Calculated properties

a free-standing (011) film of 8 cation layers cut from polar orthorhombic (Pca21) ZrO2, polar axis c, with 1 × (Cl⁻ added on the positive face and H⁺ added on the negative face) per 38 Å² cell / LDA on r²SCAN+rVV10 geometries (remark: not checked against measurements; rough, as the bare film leaves this phase) / ΔE per surface charge pair added by HCl uptake, vs. the bare slab (negative if favorable) -1.403 eV
5-cation-layer free-standing (111) slab of cubic P-43m HfO2, with 2 adsorbed H2O per face in a 44 Å² surface unit cell / PBEsol on r²SCAN+rVV10 geometries (remark: the same calculation in r2SCAN+rVV10 missed its lab check; the film left that phase as it relaxed, and what it became depends on the search; the bare film was held to its symmetry) / mean H2O uptake energy per molecule, relative to the adsorbate-free film (negative if downhill) -1.489 eV
Pca2_1 Hf0.5Zr0.5O2 (011) slab in vacuum (8 cation layers), polar axis c, Hf and Zr in alternate planes, in-plane lattice relaxed, with areas as cut, with 1 × (OH⁻ added on the positive face and H⁺ added on the negative face) per 37 Å² cell / one-shot HSE06 on r²SCAN+rVV10 orbitals and geometries (remark: not checked against measurements; rough, as the bare film leaves this phase) / ΔE per surface charge pair added by H2O uptake, vs. the bare slab (negative if favorable) 0.626 eV